Computed values

tetragonal LaOF(100) on monoclinic LaTaO4(100) by r2SCAN+rVV10 with HSE06 band edges -> valence offset (film less substrate) 0.217 eV, conduction offset (film less substrate) 1.61 eV
P4/nmm PbClF(001) on Fm-3m CaS(100) by r2SCAN+rVV10 with HSE06 band edges -> valence offset (film less substrate) -1.85 eV, conduction offset (film less substrate) -0.959 eV
c-BN(110) on cubic C(100), fit 4 by r2SCAN+rVV10 with HSE06 band edges -> valence offset (film less substrate) -0.475 eV, conduction offset (film less substrate) 0.0124 eV
cubic CdSe(100) on tetragonal AgIn5Se8(001) by r2SCAN+rVV10 with HSE06 band edges -> valence offset (film less substrate) 1.08 eV, conduction offset (film less substrate) 1.29 eV
trigonal MgI2(0001) on orthorhombic Ag5SbS4(110) by r2SCAN+rVV10 with HSE06 band edges -> valence offset (film less substrate) -0.826 eV, conduction offset (film less substrate) 1.83 eV
cubic NaF(100) on rock-salt KF(100) by r2SCAN+rVV10 with HSE06 band edges -> valence offset (film less substrate) -0.210 eV, conduction offset (film less substrate) 0.226 eV
cubic LiCl(100) on orthorhombic GeSe(100) by r2SCAN+rVV10 with HSE06 band edges -> valence offset (film less substrate) -2.92 eV, conduction offset (film less substrate) 3.64 eV
hexagonal WSe2(0001) on trigonal Te(10-10), fit 2 by r2SCAN+rVV10 with HSE06 band edges -> valence offset (film less substrate) -0.470 eV, conduction offset (film less substrate) 0.533 eV
cubic SrO(100) on tetragonal Ba3SiO5(001) by r2SCAN+rVV10 with HSE06 band edges -> valence offset (film less substrate) -1.29 eV, conduction offset (film less substrate) -1.46 eV
rhombohedral BiAlO3(11-20) on rhombohedral BiFeO3(11-20) by r2SCAN+rVV10 with HSE06 band edges -> valence offset (film less substrate) -0.571 eV, conduction offset (film less substrate) -0.271 eV
cubic BaO(100) on orthorhombic Bi2SiO5(100) by r2SCAN+rVV10 with HSE06 band edges -> valence offset (film less substrate) 0.829 eV, conduction offset (film less substrate) 0.318 eV
hexagonal WSe2(0001) on tetragonal CdZnTe2(100) [zincblende (110)] by r2SCAN+rVV10 with HSE06 band edges -> valence offset (film less substrate) 0.178 eV, conduction offset (film less substrate) 0.0643 eV